formula	space group	case	functional	valence band maximum below the vacuum level [eV]
Pb4SnS4Se(0 1 0) surface	Imm2	11.8 Å thick film	DFT (r2SCAN)	4.48